Calculated properties

PBE run on Ba1 Cu1 La1 Te3 in No. 63 finished: E_form = -1.31 eV per atom
r2SCAN run on Be1 Ge1 Li2 O4 in No. 7 finished: magnetization M = 0.00 Bohr magnetons per atom
r2SCAN+rVV10 run on cesium strontium bromide (CsSrBr3) in No. 62 finished: crystal density = 3.84 g/cc, formation energy with respect to competing phases = 19 meV per atom, energy of cohesion = 3.72 eV per atom
r2SCAN+U run on F12 Fe3 Na4 in No. 1 finished: cell volume per atom = 12.6 Å³/atom